Simulation summary

Calculations on C18Cl12 (space group C2/c) with r²SCAN+D3(BJ) yield a mean electron mass of 2.85 m_e.
With HSE06, we obtain for NbCo3Si5 (space group I-4m2) a calculated band gap of 0.00 eV.
Calculations on Nb5CN4 (space group R-3m) (at 6 GPa) with PBEsol yield a volume of 10.4 Å³/atom.
Calculations on Cs2H2Te (space group C2/c) (+2% biaxial strain in the (010) plane, other dimensions held) with r²SCAN+rVV10 yield a mean electron mass of 0.59 m_e.